First-principles data

Ca2Ni4GaGe3 in P-4m2
functional: DFT (r2SCAN)
electrons per atom (filled shells, Ge 4s): 1.5
band centre from the Fermi level (filled shells, Ge 4s): -9.01 eV
electrons per atom (filled shells, Ge 4p): 3.3
band centre from the Fermi level (filled shells, Ge 4p): -3.26 eV

NbMnRuAl in F-43m
functional: DFT (r2SCAN)
electrons per atom (filled shells, Nb 4d): 4.3
band centre from the Fermi level (filled shells, Nb 4d): -2.85 eV
electrons per atom (filled shells, Mn 3d): 5.7
band centre from the Fermi level (filled shells, Mn 3d): -2.77 eV
electrons per atom (filled shells, Ru 4d): 7.4
band centre from the Fermi level (filled shells, Ru 4d): -2.93 eV

TaVNi in Imma
functional: DFT (r2SCAN)
electrons per atom (filled shells, Ta 5d): 4.1
band centre from the Fermi level (filled shells, Ta 5d): -2.17 eV
electrons per atom (filled shells, V 3d): 4.0
band centre from the Fermi level (filled shells, V 3d): -1.90 eV
electrons per atom (filled shells, Ni 3d): 8.7
band centre from the Fermi level (filled shells, Ni 3d): -2.76 eV

Hf3In5 in Cmmm
functional: DFT (r2SCAN)
electrons per atom (filled shells, Hf 5d): 3.2
band centre from the Fermi level (filled shells, Hf 5d): -1.91 eV
electrons per atom (filled shells, In 5s): 1.0
band centre from the Fermi level (filled shells, In 5s): -6.13 eV
electrons per atom (filled shells, In 5p): 2.1
band centre from the Fermi level (filled shells, In 5p): -3.54 eV

Ba4As2S in Fd-3m
functional: r2SCAN+rVV10
electrons per atom (filled shells, Ba 5p): 6.0
band centre from the valence band top (filled shells, Ba 5p): -12.81 eV
electrons per atom (filled shells, As 4s): 1.8
band centre from the valence band top (filled shells, As 4s): -8.35 eV
electrons per atom (filled shells, As 4p): 5.0
band centre from the valence band top (filled shells, As 4p): -0.40 eV

BaLaAg3 in Cmcm
functional: DFT (r2SCAN)
electrons per atom (filled shells, Ag 4d): 9.8
band centre from the Fermi level (filled shells, Ag 4d): -5.01 eV

LaNi2GaGe in P4/nmm
functional: DFT (r2SCAN)
electrons per atom (filled shells, Ge 4p): 3.1
band centre from the Fermi level (filled shells, Ge 4p): -3.11 eV

Ti4Nb2In3 in C2/m
functional: DFT (r2SCAN)
electrons per atom (filled shells, Ti 3d): 2.9
band centre from the Fermi level (filled shells, Ti 3d): -1.14 eV
electrons per atom (filled shells, Nb 4d): 4.3
band centre from the Fermi level (filled shells, Nb 4d): -1.65 eV
electrons per atom (filled shells, In 5s): 1.1
band centre from the Fermi level (filled shells, In 5s): -6.12 eV

Y2Ru3IrGe4 in P-4m2
functional: DFT (r2SCAN)
electrons per atom (filled shells, Ge 4s): 1.3
band centre from the Fermi level (filled shells, Ge 4s): -9.56 eV
electrons per atom (filled shells, Ge 4p): 2.8
band centre from the Fermi level (filled shells, Ge 4p): -3.81 eV

C28H24Cd2N6O12 in P-1
functional: r2SCAN+rVV10
electrons per atom (filled shells, N 2p): 3.0
band centre from the valence band top (filled shells, N 2p): -5.00 eV
electrons per atom (filled shells, H 1s): 0.7
band centre from the valence band top (filled shells, H 1s): -5.83 eV
electrons per atom (filled shells, Cd 4d): 10
band centre from the valence band top (filled shells, Cd 4d): -6.17 eV

CsK4AuAs2 in P6_3/mmc
functional: r2SCAN+rVV10
electrons per atom (filled shells, As 4s): 1.8
band centre from the valence band top (filled shells, As 4s): -9.35 eV
electrons per atom (filled shells, As 4p): 4.6
band centre from the valence band top (filled shells, As 4p): -0.89 eV

C3H8N4O2 in P21/c
functional: r2SCAN+rVV10
electrons per atom (filled shells, C 2p): 2.7
band centre from the valence band top (filled shells, C 2p): -4.75 eV
electrons per atom (filled shells, H 1s): 0.6
band centre from the valence band top (filled shells, H 1s): -5.48 eV
electrons per atom (filled shells, O 2p): 4.5
band centre from the valence band top (filled shells, O 2p): -3.03 eV

MnNi14Ir in Amm2
functional: DFT (r2SCAN)
electrons per atom (filled shells, Mn 3d): 5.7
band centre from the Fermi level (filled shells, Mn 3d): -2.78 eV
electrons per atom (filled shells, Ni 3d): 8.8
band centre from the Fermi level (filled shells, Ni 3d): -2.29 eV
electrons per atom (filled shells, Ir 5d): 8.1
band centre from the Fermi level (filled shells, Ir 5d): -3.66 eV

ScPd2Ga2 in Pmmn
functional: DFT (r2SCAN)
electrons per atom (filled shells, Sc 3d): 1.7
band centre from the Fermi level (filled shells, Sc 3d): -2.02 eV
electrons per atom (filled shells, Pd 4d): 9.3
band centre from the Fermi level (filled shells, Pd 4d): -3.53 eV
electrons per atom (filled shells, Ga 4s): 1.2
band centre from the Fermi level (filled shells, Ga 4s): -6.74 eV

TlAgHfSe3 in P2_1/m
functional: r2SCAN+rVV10
electrons per atom (filled shells, Se 4p): 4.6
band centre from the valence band top (filled shells, Se 4p): -2.74 eV

Na3PdSc3O8 in R-3m
functional: DFT (r2SCAN)
electrons per atom (filled shells, Pd 4d): 7.9
band centre from the valence band top (filled shells, Pd 4d): -3.40 eV
electrons per atom (filled shells, Sc 3d): 1.2
band centre from the valence band top (filled shells, Sc 3d): -2.56 eV
electrons per atom (filled shells, O 2p): 5.0
band centre from the valence band top (filled shells, O 2p): -2.09 eV

Sc4NiAl in F-43m
functional: DFT (r2SCAN)
electrons per atom (filled shells, Sc 3d): 1.8
band centre from the Fermi level (filled shells, Sc 3d): -1.33 eV
electrons per atom (filled shells, Ni 3d): 8.9
band centre from the Fermi level (filled shells, Ni 3d): -2.30 eV
electrons per atom (filled shells, Al 3p): 2.7
band centre from the Fermi level (filled shells, Al 3p): -2.41 eV

NH4FeCl3 in P1
functional: r2SCAN+U+rVV10
electrons per atom (filled shells, Cl 3p): 5.6
band centre from the valence band top (filled shells, Cl 3p): -2.82 eV

C2H4N6O4 in P-1
functional: r2SCAN+rVV10
electrons per atom (filled shells, C 2p): 2.4
band centre from the valence band top (filled shells, C 2p): -5.03 eV
electrons per atom (filled shells, H 1s): 0.5
band centre from the valence band top (filled shells, H 1s): -6.52 eV
electrons per atom (filled shells, O 2p): 4.4
band centre from the valence band top (filled shells, O 2p): -2.81 eV

Hf4AlC2O in P-6m2
functional: DFT (r2SCAN)
electrons per atom (filled shells, O 2p): 4.9
band centre from the Fermi level (filled shells, O 2p): -6.61 eV

YMnAlS4 in Imma
functional: DFT (r2SCAN)
electrons per atom (filled shells, Y 4d): 1.8
electrons per atom (filled shells, Mn 3d): 5.3
band centre from the valence band top (filled shells, Mn 3d): -2.82 eV
electrons per atom (filled shells, Al 3p): 1.5
electrons per atom (filled shells, S 3p): 4.9
band centre from the valence band top (filled shells, S 3p): -2.91 eV

LiCu2F6 in P4_2/mnm
functional: DFT (r2SCAN)
electrons per atom (filled shells, Cu 3d): 8.9
band centre from the valence band top (filled shells, Cu 3d): -3.38 eV
electrons per atom (filled shells, F 2p): 5.7
band centre from the valence band top (filled shells, F 2p): -3.90 eV

C11H17N3O3 in Pc
functional: r2SCAN+rVV10
electrons per atom (filled shells, N 2p): 3.3
band centre from the valence band top (filled shells, N 2p): -5.35 eV

La3Co2Si2N3 in I4/mmm
functional: DFT (r2SCAN)
electrons per atom (filled shells, La 5d): 1.6
band centre from the Fermi level (filled shells, La 5d): -2.78 eV
electrons per atom (filled shells, La 4f): 0.2
band centre from the Fermi level (filled shells, La 4f): -2.23 eV
electrons per atom (filled shells, Co 3d): 8.0
band centre from the Fermi level (filled shells, Co 3d): -1.85 eV

TlPd(SO4)2 in P-1
functional: DFT (r2SCAN)
electrons per atom (filled shells, Tl 6s): 2.0
band centre from the valence band top (filled shells, Tl 6s): -2.36 eV
electrons per atom (filled shells, Tl 6p): 0.4
band centre from the valence band top (filled shells, Tl 6p): -4.04 eV
electrons per atom (filled shells, Pd 4d): 8.1
band centre from the valence band top (filled shells, Pd 4d): -2.88 eV

BiF3 in Cmcm
functional: r2SCAN+rVV10
electrons per atom (filled shells, Bi 6s): 1.9
band centre from the valence band top (filled shells, Bi 6s): -6.91 eV
electrons per atom (filled shells, Bi 6p): 1.0
band centre from the valence band top (filled shells, Bi 6p): -3.62 eV
electrons per atom (filled shells, F 2p): 5.6
band centre from the valence band top (filled shells, F 2p): -2.28 eV

RhIrPdPt in R3m
functional: DFT (r2SCAN)
electrons per atom (filled shells, Pt 5d): 8.9
band centre from the Fermi level (filled shells, Pt 5d): -3.57 eV

spinel CuCr2Te4
functional: r2SCAN+rVV10
electrons per atom (filled shells, Te 5p): 4.5
band centre from the Fermi level (filled shells, Te 5p): -2.87 eV

cubic UNi2Sn
functional: DFT (r2SCAN)
electrons per atom (filled shells, U 6d): 3.3
band centre from the Fermi level (filled shells, U 6d): -3.07 eV
electrons per atom (filled shells, U 5f): 2.9
band centre from the Fermi level (filled shells, U 5f): -0.87 eV
electrons per atom (filled shells, Ni 3d): 8.8
band centre from the Fermi level (filled shells, Ni 3d): -1.89 eV

La5Rh3 in P-1
functional: DFT (r2SCAN)
electrons per atom (filled shells, La 5d): 2.1
band centre from the Fermi level (filled shells, La 5d): -1.89 eV
electrons per atom (filled shells, La 4f): 0.2
band centre from the Fermi level (filled shells, La 4f): -1.99 eV
electrons per atom (filled shells, Rh 4d): 8.3
band centre from the Fermi level (filled shells, Rh 4d): -2.57 eV

FrLiSO3·2H2O in Cm
functional: DFT (r2SCAN)
electrons per atom (filled shells, H 1s): 0.4
band centre from the valence band top (filled shells, H 1s): -7.77 eV
electrons per atom (filled shells, S 3p): 2.1
band centre from the valence band top (filled shells, S 3p): -5.08 eV
electrons per atom (filled shells, O 2p): 5.0
band centre from the valence band top (filled shells, O 2p): -3.86 eV

K3NaBe2H8 in P-3m1
functional: DFT (r2SCAN)
electrons per atom (filled shells, K 3p): 6.0
band centre from the valence band top (filled shells, K 3p): -12.39 eV
electrons per atom (filled shells, H 1s): 1.2
band centre from the valence band top (filled shells, H 1s): -1.43 eV